Computed values

1. Ga₂Al₃PSb₄ (#160), +4.5% shear deformation between [0001] and [112̄0]: TASK calculated min. direct gap 1.046 eV
2. NaLiAu2F8 (C2/m), +3.6% biaxial strain in the (001) plane: r2SCAN V/N 14.7 A^3/atom
3. Ba₂SrBr₆ (#189): vdW-DF3-opt1 (remark: without LO-TO splitting) highest Γ-point phonon frequency 148 1/cm
4. YAuTe₂ (#166): HSE06 bulk elastic modulus 38 GPa